Within PET-OMAD-S (machine-learned potential), TiTa2 [Cmcm, orthorhombic] is found to have a formation energy of 0.05 eV per atom.
Ti2TaRu3 [P4/mmm] was studied in DFT (PBEsol), where its formation energy equals -0.61 eV per atom.
Tl2Bi2TeSe3 [Cm, monoclinic] was studied in PET-OMAD-S (machine-learned potential), where its formation energy equals -0.38 eV per atom.
NaCl-type SrSe was studied in PBE+D3, where its formation energy equals -2.07 eV per atom. As measured, it has a formation enthalpy of -385.8 kJ/mol (298 K).
Within r2SCAN meta-GGA, MoIrCo2 [P4/mmm] (remark: doubtful: it includes the strain energy of another functional's geometry) is found to have a formation energy of 0.00 eV per atom.
Within r2SCAN meta-GGA, Zr2TiC3 [P-3m1, trigonal] is found to have a formation energy of -1.00 eV per atom.
Within DFT (PBEsol), RuIrPtCu [P3m1, trigonal] is found to have a formation energy of 0.07 eV per atom.
Within DFT (PBE), YC6 [Pm-3m, cubic] is found to have a formation energy of 2.00 eV per atom.
SrPd [Cmcm, orthorhombic] was studied in PET-OMAD-S (machine-learned potential), where its formation energy equals -0.54 eV per atom.
RuAgCu2 [I-4m2, tetragonal] was studied in AM05 (remark: doubtful: it includes the strain energy of another functional's geometry), where its formation energy equals 0.47 eV per atom.
Within PET-OMAD-S (machine-learned potential), NaAuTe [P63/mmc, hexagonal] is found to have a formation energy of -0.46 eV per atom.
In3Sn [I4/mmm, tetragonal] was studied in r2SCAN+rVV10 (remark: doubtful: it includes the strain energy of another functional's geometry), where its formation energy equals 0.04 eV per atom.
inverse perovskite Sc3AlC was studied in DFT-LDA, where its formation energy equals -0.64 eV per atom.
TiNbCN [P4/mmm, tetragonal] was studied in AM05, where its formation energy equals -1.17 eV per atom.
Within PET-MAD-S 1.6 (machine-learned potential), In2GaP2As [I-4m2, tetragonal] is found to have a formation energy of -0.39 eV per atom.
Within DFT (PBEsol), chalcopyrite CuAlTe2 is found to have a formation energy of -0.29 eV per atom.